First-principles data

[HSE06 hybrid DFT] wurtzite zinc oxide, iridium incorporated on the zinc sublattice (Ir_Zn), charge +1, spin 1, about Cs symmetry, nucleus: Ir with 5 O at 2.01 to 2.14 Å, part of the defect and with the most spin (remark: transition-metal guests' couplings missed their lab check; much of the isotropic part may be the PAW potential's error; the PAW potential made test molecules' isotropic parts too large; the orbital term is left out, and may be large; the isotropic part lacks core polarization; in a test radical the isotropic part was over 25% off the all-electron value): ¹⁹³Ir isotropic hyperfine parameter a = -45.7 MHz